Calculated properties

[CCSD(T)//ωB97X-D3(BJ)] dissociation of an isolated WF₃(NH₂) molecule into WF₂(NH₂) and F⁻ upon capture of a free electron (remark: not checked against measurements; a ground state's spin is unsure): thermodynamic threshold energy at 0 K = 1.89 eV
[r2SCAN-D4//ωB97X-D3(BJ)] reaction GeCl₃Br(g) + e⁻ → GeCl₃⁺(g) + Br(g) + 2e⁻ (remark: not checked against measurements): thermodynamic threshold energy at 0 K = 11.72 eV
[PBE0-D3(BJ)//ωB97X-D3(BJ)] F atom elimination from WO₂F₂ upon gas-phase electron capture to leave the WO₂F⁻ anion (remark: not checked against measurements): thermodynamic threshold energy at 0 K = 3.55 eV
[ωB97M-V//ωB97X-D3(BJ)] gas-phase ion-pair formation e⁻ + BH3(PMe3) → BH2(PMe3)⁺ + H⁻ + e⁻ (remark: not checked against measurements): thermodynamic threshold energy at 0 K = 8.97 eV
[CCSD(T)//ωB97X-D3(BJ)] dissociation of an isolated GeH₃ molecule into GeH₂ and H⁻ upon capture of a free electron (remark: not checked against measurements): thermodynamic threshold energy at 0 K = 1.72 eV
[CCSD(T)//ωB97X-D3(BJ)] EI fragmentation of gaseous Hf(SH) to Hf⁺ (Hf(SH) + e⁻ → Hf⁺ + SH + 2e⁻) (remark: not checked against measurements; an atom's spin-orbit lowering may be too small; the neutral has a lower form): thermodynamic threshold energy at 0 K = 10.24 eV
[ωB97M-V//ωB97X-D3(BJ)] gas-phase dissociative ionization e⁻ + Zr(NEtMe)2 → Zr(NEtMe)⁺ (rearranged) + NEtMe + 2 e⁻ (remark: not checked against measurements; a ground state's spin is unsure; spin-contaminated): thermodynamic threshold energy at 0 K = 9.43 eV
[ωB97M-V//ωB97X-D3(BJ)] gas-phase dissociative ionization e⁻ + SnH2(NMe3) → SnH2⁺ (as loosely held pieces) + NMe3 + 2 e⁻ (remark: not checked against measurements): thermodynamic threshold energy at 0 K = 8.74 eV
[B2GP-PLYP-D3(BJ)//ωB97X-D3(BJ)] gas-phase dissociative electron attachment e⁻ + SnCl2(OtBu) → SnCl(OtBu)⁻ + Cl (remark: not checked against measurements): thermodynamic threshold energy at 0 K = 0.69 eV
[r2SCAN-D4//ωB97X-D3(BJ)] gas-phase ion-pair formation e⁻ + MoOCl(NMe2) → MoOCl⁻ + NMe2⁺ + e⁻ (remark: not checked against measurements; a ground state's spin is unsure; the ion is taken intact, though it has a lower isomer): thermodynamic threshold energy at 0 K = 10.60 eV
[ωB97M-V//ωB97X-D3(BJ)] gas-phase dissociative electron attachment e⁻ + TeCl(OMe) → TeCl⁻ + OCH3 (remark: not checked against measurements): thermodynamic threshold energy at 0 K = -0.17 eV
[ωB97M-V//ωB97X-D3(BJ)] gas-phase dissociative ionization e⁻ + SeMe(NHMe) → Se(NHMe)⁺ + CH3 + 2 e⁻ (remark: not checked against measurements): thermodynamic threshold energy at 0 K = 10.36 eV
[PBE0-D3(BJ)//ωB97X-D3(BJ)] dipolar dissociation (DD) channel e⁻ + PtBr(CO) → Br⁻ + [Pt(CO)]⁺ + e⁻ (gas phase) (remark: not checked against measurements): thermodynamic threshold energy at 0 K = 8.64 eV
[B2GP-PLYP-D3(BJ)//ωB97X-D3(BJ)] gas-phase electron-impact dissociative ionization SiF₂(OSiH₃) + e⁻ → F⁺ + SiF(OSiH₃) + 2e⁻ (remark: not checked against measurements): thermodynamic threshold energy at 0 K = 21.95 eV
[CCSD(T)//ωB97X-D3(BJ)] dissociation of an isolated XeF₃ molecule into XeF₂ and F⁻ upon capture of a free electron (remark: not checked against measurements): thermodynamic threshold energy at 0 K = -3.32 eV
[CCSD(T)//ωB97X-D3(BJ)] gas-phase ion-pair formation e⁻ + BMeCl → BMe⁺ + Cl⁻ + e⁻ (remark: not checked against measurements): thermodynamic threshold energy at 0 K = 9.27 eV